DFT results

wurtzite GaN, complex of an aluminum substitutional on gallium and a calcium substitutional on gallium, charge 0, spin 1/2, about C1 symmetry, nucleus: Ga with 4 N at 1.92 to 1.96 Å, 1.96 Å from the atom with the most spin
functional: DFT-HSE06
remark: the isotropic part lacks core polarization
⁶⁹Ga isotropic hyperfine coupling: -97.4 MHz
anisotropic part (A∥ − a_iso)/2 of the ⁶⁹Ga hyperfine interaction: 1.35 MHz

zinc-blende GaAs in No. 216, complex of antisite gallium on the arsenic sublattice and a nitrogen substitutional on arsenic, charge -1, spin 1/2, about C1 symmetry, nucleus: Ga with 4 Ga at 2.38 to 2.50 Å, part of the defect and with the most spin
functional: r2SCAN on HSE06 geometries
remark: the isotropic part lacks core polarization; in a test radical the isotropic part was over 25% off the all-electron value
⁶⁹Ga isotropic hyperfine coupling: -87.4 MHz
anisotropic part (A∥ − a_iso)/2 of the ⁶⁹Ga hyperfine interaction: 78.2 MHz